First-principles data

RuRhNi3Al5 in P4mm by DFT-r2SCAN -> heat of formation -0.8 eV per atom
GaInS5Te in P1 by MACE-MPA-0 (machine-learned potential) -> heat of formation -0.3 eV per atom
O3SiZn in Amm2 by DFT-HSE06 -> heat of formation -2.3 eV per atom; vs observed: O3SiZn (phase not stated): formation enthalpy -1260 kJ/mol, or -2.612 eV/atom (298 K)
Ag12In3Ni in P4/mmm by DFT-r2SCAN -> heat of formation 0.0 eV per atom
Ti2NbMo5 in P4/mmm by PET-OMAD-S (machine-learned potential) -> heat of formation -0.1 eV per atom
CaAuZn in Pnma by AM05 (remark: doubtful: it includes the strain energy of another functional's geometry) -> heat of formation -0.5 eV per atom
GaInMgO4 in R3m by DFT-HSE06 (remark: doubtful: it includes the strain energy of another functional's geometry) -> heat of formation -2.1 eV per atom
S3Se6Sn5Te in P3m1 by DFT-HSE06 (remark: doubtful: it includes the strain energy of another functional's geometry) -> heat of formation -0.3 eV per atom
BiSbTl2 in Ima2 by DFT-PBEsol -> heat of formation 0.2 eV per atom
CaLaSn4 in F-43m by mBEEF -> heat of formation -0.5 eV per atom
Li2ScGaSe2Te2 in P1 by AM05 (remark: doubtful: it includes the strain energy of another functional's geometry) -> heat of formation -0.9 eV per atom
AgAl2LaPt2 in P-3m1 by DFT-HSE06 -> heat of formation -1.0 eV per atom
CdMg3O6Pb in R3m by DFT (LDA) (remark: doubtful: it includes the strain energy of another functional's geometry) -> heat of formation -1.9 eV per atom
Au3SiY2 in Pmm2 by MS-PBEl (remark: doubtful: it includes the strain energy of another functional's geometry) -> heat of formation -0.9 eV per atom
BSSb in R-3m by mBEEF (remark: doubtful: it includes the strain energy of another functional's geometry) -> heat of formation 0.5 eV per atom
AsSc4Se3 in I4/mmm by DFT-PBEsol -> heat of formation -1.6 eV per atom